Computed values

| Compound | Symmetry | Case | Method | Remark | Ordinary Hall coefficient R0 at 295 K in a weak field parallel to a (negative for electron-like carriers) [×10⁻¹⁰ m³/C] | low-field ordinary RH (295 K, H ∥ c) [×10⁻¹⁰ m³/C] | Ordinary Hall coefficient R0 in the weak-field limit at 295 K, averaged over directions (negative for electron-like carriers) [×10⁻¹⁰ m³/C] |
|---|---|---|---|---|---|---|---|
| Nb5Si3B | P63/mcm | after r2SCAN structural relaxation | r2SCAN with spin–orbit coupling + Boltzmann transport with a constant relaxation time | the same calculation in r2SCAN missed its lab check on Hall coefficients for a constant mean free path; the mean Hall coefficient's sign depends on the scattering that is assumed | -5.83 | 1.82 | -3.28 |